* Mo₄WCoNbTa₂ (Cm, #8): MACE-MPA-0 (machine-learned potential) bulk modulus 261 GPa
* Nb3Ag2 (Fmmm): r²SCAN bulk modulus 153 GPa